DFT results

Ba3ScGe (space group P4/nmm) / r2SCAN / spin polarization of the current (negative for minority spin) 0.00 % / smallest principal plasma frequency 0.90 eV / plasma frequency maximized over polarization directions 1.39 eV / ρλ product 70.0 10⁻¹⁶ Ω m² / resistivity–mean free path product along the most favorable axis 58.6 10⁻¹⁶ Ω m² / worst-axis ρλ product 114.9 10⁻¹⁶ Ω m²
cubic niobium trifluoride (NbF3) (space group Pm-3m) / r2SCAN / spin polarization of the current (negative for minority spin) 100 % / smallest principal plasma frequency 2.71 eV / plasma frequency maximized over polarization directions 2.71 eV / ρλ product 21.3 10⁻¹⁶ Ω m² / resistivity–mean free path product along the most favorable axis 21.3 10⁻¹⁶ Ω m² / worst-axis ρλ product 21.3 10⁻¹⁶ Ω m²